With HISS, we obtain for Ag on the Pd site (Ag_Pd) (site 1 of 4) in Pd9PtZn2 [P4/mmm] (sublattice concentration 1/36) a density of states N(E) averaged over approximately EF ± 0.4 eV of 0.645 states/eV per atom.
Calculations on BiFe2LaO6 [R32] with WC yield a density of states N(E) averaged over approximately EF ± 0.4 eV of 0.544 states/eV per atom, a spin polarization P close to the Fermi level of -50.80 % and a largest atomic spin magnetic moment of 3.327 μ_B.
Calculations on As on the Si site (As_Si) (10-fold site) in MoSi2 [Pnma] (sublattice concentration 1/16) with r2SCAN+D3(BJ)-ATM+SOC yield a density of states N(E) averaged over approximately EF ± 0.4 eV of 0.117 states/eV per atom.
Calculations on Hg on the Al site (Hg_Al) (site 3 of 4) in Al4AsGa4N7 [Cm] (12.5% Hg substitution) with r2SCAN yield a density of states N(E) averaged over approximately EF ± 0.4 eV of 0.027 states/eV per atom.
With rVV10, we obtain for NpSn3 [P4/mmm] a density of states N(E) averaged over approximately EF ± 0.4 eV of 1.435 states/eV per atom and a largest atomic spin magnetic moment of 3.815 μ_B. Experimentally, NpSn3 (Pm-3m) has an ordered moment of 0.28 μB (for Np).
With mBEEF, we obtain for Ta on the Zr site (Ta_Zr) in Pt5SbZr [P4/mmm] (sublattice concentration 1/4) a density of states N(E) averaged over approximately EF ± 0.4 eV of 0.494 states/eV per atom.
With HSE06, we obtain for Al on the Si site (Al_Si) (next to 10 Ni) in CoGe2Ni7Si2 [Pm] (sublattice concentration 1/4) a density of states N(E) averaged over approximately EF ± 0.4 eV of 0.249 states/eV per atom.
With r2SCAN, we obtain for BaBiCu [P-6m2] a density of states N(E) averaged over approximately EF ± 0.4 eV of 0.276 states/eV per atom.